DFT results

Cs2K2CdP2 (space group R-3m) by SevenNet-0 (machine-learned potential) -> formation energy from the elements -0.35 eV/atom
YNi2B2C (space group No. 139) by r2SCAN -> formation energy from the elements -0.59 eV/atom
Ba2RuAlO6 (space group No. 225) by PBEsol (remark: not the ground state) -> formation energy from the elements -2.36 eV/atom
KCdFBrCl (space group Pm) by PBEsol -> formation energy from the elements -1.77 eV/atom
KNa2YBr5Cl (space group No. 1) by HSE06 -> formation energy from the elements -2.01 eV/atom
Sn2Ge3Te5 (space group R3m) by r2SCAN (remark: doubtful: it includes the strain energy of another functional's geometry) -> formation energy from the elements -0.11 eV/atom
LaZrSbO6 (space group No. 149) by r2SCAN -> formation energy from the elements -2.92 eV/atom
Rb2PdBr4Cl2 (space group I4/mmm) by r²SCAN+rVV10 -> formation energy from the elements -1.40 eV/atom
hexagonal Ga2S3 by r²SCAN+SOC (remark: doubtful: it includes the strain energy of another functional's geometry) -> formation energy from the elements -0.84 eV/atom; vs observed: Ga2S3 (Cc): formation enthalpy -122.8 kcal/mol (298 K)
Rh21NiPt2 (space group Immm) by r2SCAN -> formation energy from the elements 0.00 eV/atom
CsTaAs2O8 (space group No. 12) by r²SCAN+rVV10 -> formation energy from the elements -2.06 eV/atom
Pt4Ni5 (space group No. 139) by r2SCAN -> formation energy from the elements -0.10 eV/atom
In6Ga2As4SbP3 (space group Fmm2) by r2SCAN -> formation energy from the elements -0.35 eV/atom
SrCuCrS3 (space group No. 11) by PBEsol -> formation energy from the elements -1.09 eV/atom
YTiCu6 (space group No. 25) by HSE06 -> formation energy from the elements -0.09 eV/atom
Mg4HgSeTe4 (space group I-4) by r2SCAN -> formation energy from the elements -0.95 eV/atom
TaW5Mo (space group No. 42) by HSE06 (remark: doubtful: it includes the strain energy of another functional's geometry) -> formation energy from the elements -0.03 eV/atom
In4AsSb3 (space group I-42m) by r2SCAN -> formation energy from the elements -0.27 eV/atom
AgRh3Pt5 (space group No. 42) by r²SCAN+rVV10 (remark: doubtful: it includes the strain energy of another functional's geometry) -> formation energy from the elements 0.05 eV/atom
Hf2RuZn (space group P4/mmm) by r²SCAN+SOC -> formation energy from the elements -0.52 eV/atom
Zr4Ta2NiGe2 (space group No. 38) by PET-OMat-S (machine-learned potential) -> formation energy from the elements -0.41 eV/atom
Cs2AgAuBr5Cl (space group Fmm2) by r2SCAN -> formation energy from the elements -1.22 eV/atom
MgSnP (space group No. 166) by r2SCAN -> formation energy from the elements -0.38 eV/atom
Hf2PdNi3Al2 (space group No. 156) by r2SCAN -> formation energy from the elements -0.69 eV/atom